Simulation summary

B2GP-PLYP-D3(BJ)//ωB97X-D3(BJ) predicts that the gas-phase dissociative ionization e⁻ + WCl5(NHtBu) → WCl5⁺ + NHtBu + 2 e⁻ (remark: not checked against measurements) has a thermochemical threshold energy at 0 K of 10.95 eV.

ωB97M-V//ωB97X-D3(BJ) gives the gas-phase ion-pair formation e⁻ + NiH(iPr-amd) → Ni(iPr-amd)⁺ + H⁻ + e⁻ (iPr-amd: N,N'-diisopropylacetamidinato) (remark: not checked against measurements) a thermochemical threshold energy at 0 K of 8.14 eV.

ωB97M-V//ωB97X-D3(BJ) predicts that the gas-phase dissociative ionization e⁻ + Co(MeCp)(chd) → Co(chd)⁺ + MeCp + 2 e⁻ (chd: 1,3-cyclohexadiene) (remark: not checked against measurements) has a thermochemical threshold energy at 0 K of 9.70 eV.

CCSD(T)//ωB97X-D3(BJ) gives the gas-phase dissociative electron attachment e⁻ + AuMe(PMe3) → Au(PMe3)⁻ (as loosely held pieces) + CH3 (remark: not checked against measurements) a thermochemical threshold energy at 0 K of 1.91 eV.

CCSD(T)//ωB97X-D3(BJ) gives the gas-phase ion-pair formation e⁻ + HfMe(NMe2) → HfMe⁻ + NMe2⁺ (rearranged) + e⁻ (remark: not checked against measurements; the spin-orbit correction may lower a closed shell slightly too much) a thermochemical threshold energy at 0 K of 9.72 eV.

B2GP-PLYP-D3(BJ)//ωB97X-D3(BJ) predicts that the gas-phase dissociative electron attachment e⁻ + BMe2(CH2Ph) → BMe(CH2Ph)⁻ + CH3 (remark: not checked against measurements) has a thermochemical threshold energy at 0 K of 4.15 eV.

CCSD(T)//ωB97X-D3(BJ) gives the gas-phase dissociative electron attachment e⁻ + Mg(OH)(OtBu) → Mg(OH) + OtBu⁻ (remark: not checked against measurements) a thermochemical threshold energy at 0 K of 2.40 eV.

B2GP-PLYP-D3(BJ)//ωB97X-D3(BJ) predicts that the gas-phase dissociative ionization e⁻ + Ni(OH)(dmamp) → Ni(OH)⁺ + dmamp + 2 e⁻ (dmamp: 1-dimethylamino-2-methyl-2-propoxo) (remark: not checked against measurements) has a thermochemical threshold energy at 0 K of 13.13 eV.

CCSD(T)//ωB97X-D3(BJ) gives the reaction CF3CHFCF3(g) + e⁻ → CF3CHF(g) + CF3⁺(g) + 2e⁻ (parent molecule: 1,1,1,2,3,3,3-heptafluoropropane) a thermochemical threshold energy at 0 K of 13.05 eV.

CCSD(T)//ωB97X-D3(BJ) gives the gas-phase ion-pair formation e⁻ + ScCl3(OMe2) → ScCl3⁻ + Me2O⁺ + e⁻ (remark: not checked against measurements) a thermochemical threshold energy at 0 K of 9.83 eV.

r²SCAN-D4//ωB97X-D3(BJ) gives the gas-phase dissociative ionization e⁻ + Ti(NMe2)3(OSiH3) → Ti(NMe2)3 + SiH3O⁺ (rearranged) + 2 e⁻ (remark: not checked against measurements) a thermochemical threshold energy at 0 K of 11.77 eV.

PBE0-D3(BJ)//ωB97X-D3(BJ) gives the gas-phase dissociative ionization e⁻ + Te(NEtMe)2 → Te(NEtMe)⁺ + NEtMe + 2 e⁻ (remark: not checked against measurements; a ground state's spin is unsure) a thermochemical threshold energy at 0 K of 8.99 eV.

ωB97M-V//ωB97X-D3(BJ) gives the gas-phase ion-pair formation e⁻ + MnCp(CO)(SMe2) → Mn(CO)(SMe2)⁺ + Cp⁻ + e⁻ (remark: not checked against measurements) a thermochemical threshold energy at 0 K of 7.05 eV.

CCSD(T)//ωB97X-D3(BJ) gives the gas-phase dissociative electron attachment e⁻ + Co(MeCp)H → CoH⁻ + MeCp (remark: not checked against measurements; a ground state's spin is unsure) a thermochemical threshold energy at 0 K of 2.98 eV.

CCSD(T)//ωB97X-D3(BJ) predicts that the gas-phase dissociative electron attachment e⁻ + GeMe2(CF3) → GeMe2⁻ + CF3 (remark: not checked against measurements) has a thermochemical threshold energy at 0 K of 1.61 eV.

PBE0-D3(BJ)//ωB97X-D3(BJ) gives the gas-phase dissociative electron attachment e⁻ + Zr(OMe)4(NHMe2) → Zr(OMe)3(NHMe2) + OCH3⁻ (remark: not checked against measurements) a thermochemical threshold energy at 0 K of 3.23 eV.

ωB97M-V//ωB97X-D3(BJ) gives the gas-phase dissociative electron attachment e⁻ + SbH2(NEt2) → SbH2⁻ + NEt2 (remark: not checked against measurements) a thermochemical threshold energy at 0 K of 0.64 eV.

CCSD(T)//ωB97X-D3(BJ) predicts that the process TeH(NiPr2)(g) + e⁻ → Te(NiPr2)(g) + H⁺(g) + 2e⁻ (remark: not checked against measurements) has a thermochemical threshold energy at 0 K of 16.04 eV.

r²SCAN-D4//ωB97X-D3(BJ) gives the gas-phase ion-pair formation e⁻ + WO2(NEt2)2 → WO2(NEt2)⁻ + NEt2⁺ (rearranged) + e⁻ (remark: not checked against measurements) a thermochemical threshold energy at 0 K of 7.44 eV.

CCSD(T)//ωB97X-D3(BJ) gives the gas-phase dissociative electron attachment e⁻ + SnCl3(OMe) → SnCl3⁻ + OCH3 (remark: not checked against measurements) a thermochemical threshold energy at 0 K of -0.91 eV.

B2GP-PLYP-D3(BJ)//ωB97X-D3(BJ) gives the gas-phase dissociative ionization e⁻ + PtMe3(NH2) → PtMe2(NH2) + CH3⁺ + 2 e⁻ (remark: not checked against measurements) a thermochemical threshold energy at 0 K of 11.82 eV.

CCSD(T)//ωB97X-D3(BJ) predicts that the gas-phase dissociative ionization e⁻ + CoCl2(SMe2) → CoCl(SMe2) + Cl⁺ + 2 e⁻ (remark: not checked against measurements) has a thermochemical threshold energy at 0 K of 16.53 eV.

CCSD(T)//ωB97X-D3(BJ) gives the gas-phase ion-pair formation e⁻ + CuCl(PMe3) → CuCl⁻ + PMe3⁺ + e⁻ (remark: not checked against measurements) a thermochemical threshold energy at 0 K of 8.98 eV.

B2GP-PLYP-D3(BJ)//ωB97X-D3(BJ) predicts that the gas-phase dissociative ionization e⁻ + In(NMe2) → In + NMe2⁺ (rearranged) + 2 e⁻ (remark: not checked against measurements) has a thermochemical threshold energy at 0 K of 8.29 eV.

PBE0-D3(BJ)//ωB97X-D3(BJ) gives the gas-phase dissociative ionization e⁻ + Mg(SiMe3)Cl → Mg(SiMe3)⁺ + Cl + 2 e⁻ (remark: not checked against measurements) a thermochemical threshold energy at 0 K of 10.56 eV.

CCSD(T)//ωB97X-D3(BJ) predicts that the gas-phase dissociative ionization e⁻ + CoCp(PH3) → Co(PH3) + Cp⁺ + 2 e⁻ (remark: not checked against measurements; some of this molecule's thresholds have a large triples correction; a ground state's spin is unsure) has a thermochemical threshold energy at 0 K of 12.83 eV.

r²SCAN-D4//ωB97X-D3(BJ) predicts that the gas-phase ion-pair formation e⁻ + FeCpMe(CO)2 → FeCpMe(CO)⁻ + CO⁺ + e⁻ (remark: not checked against measurements; the double hybrid and the other functionals disagree) has a thermochemical threshold energy at 0 K of 14.41 eV.

r²SCAN-D4//ωB97X-D3(BJ) predicts that the gas-phase dissociative ionization e⁻ + MoO2Cl(NMe2) → MoO2Cl + NMe2⁺ (rearranged) + 2 e⁻ (remark: not checked against measurements) has a thermochemical threshold energy at 0 K of 9.62 eV.

PBE0-D3(BJ)//ωB97X-D3(BJ) gives the gas-phase dissociative electron attachment e⁻ + Co(NH2)(iPr-amd) → Co(NH2) + iPr-amd⁻ (iPr-amd: N,N'-diisopropylacetamidinato) (remark: not checked against measurements) a thermochemical threshold energy at 0 K of 2.16 eV.

ωB97M-V//ωB97X-D3(BJ) predicts that the gas-phase dissociative electron attachment e⁻ + SeMe(NEt2) → Se(NEt2) + CH3⁻ (remark: not checked against measurements) has a thermochemical threshold energy at 0 K of 2.15 eV.

r²SCAN-D4//ωB97X-D3(BJ) gives the gas-phase dissociative electron attachment e⁻ + Hf(SiH3)(NMe2)3 → Hf(SiH3)(NMe2)2 + NMe2⁻ (remark: not checked against measurements) a thermochemical threshold energy at 0 K of 3.74 eV.

PBE0-D3(BJ)//ωB97X-D3(BJ) predicts that the gas-phase dissociative ionization e⁻ + As(NEt2)2(OH) → As(NEt2)(OH) + NEt2⁺ (rearranged) + 2 e⁻ (remark: not checked against measurements) has a thermochemical threshold energy at 0 K of 7.53 eV.